elementary step *MoO2I2 + *BH2 → *MoO2I + *BH2I on the Mo(111) surface / rev-vdW-DF2 (remark: this method missed its lab check; a bond is so stretched that an adsorbate may be little more than its pieces; the path's real top is probably higher; only an estimate, as no saddle converged; the top lies below the separated reactants or products) / activation energy E_a (reference: reactants adsorbed separately) 1.44 eV
the reaction Pt(CH2CHCH2)* + H* → Pt* + CH3CHCH2* on Pt(111) / rev-vdW-DF2 (remark: this method missed its lab check; the saddle is only one stage's, and another may be higher; DFT didn't follow the whole path) / activation energy E_a (reference: reactants adsorbed separately) 0.93 eV
reaction Ru(CH2CHCHCH2)(PhEt)* + O* → Ru(CH2CHCHCH)(PhEt)* + OH* on Ru(0001), PhEt: ethylbenzene / RPBE//rev-vdW-DF2 (remark: a bond is so stretched that an adsorbate may be little more than its pieces; the barrier may be far too high, as the path may not begin at the reactant's lowest pose) / activation energy E_a (reference: reactants adsorbed separately) 2.22 eV
step Rh(CH2CHCH2)(CO)2* + O* → Rh(CH2CHCH)(CO)2* + OH* on Rh(211) with a preadsorbed O coverage of 7.5 nm⁻², A = 1.07 nm² / optB88-vdW//rev-vdW-DF2 (remark: the same calculation in rev-vdW-DF2 missed its lab check on clean surfaces' barriers; the layer rearranges into a higher form than its reference, and a lower one may exist) / activation energy E_a (reference: reactants adsorbed separately) 1.11 eV